{"compound": "LaPuNI2Br", "space_group": "C2/m", "method": "r2SCAN+rVV10", "largest sphere-integrated spin magnetic moment [μB]": 4.18}
{"compound": "LaMnSi", "space_group": "P4/nmm", "method": "r²SCAN", "orbital-resolved DOS at EF for La 5d (eV⁻¹ per La atom)": 0.48, "orbital-resolved DOS at EF for La 4f (eV⁻¹ per La atom)": 0.045, "orbital-resolved DOS at EF for Mn 3d (eV⁻¹ per Mn atom)": 0.26, "orbital-resolved DOS at EF for Si 3p (eV⁻¹ per Si atom)": 0.095}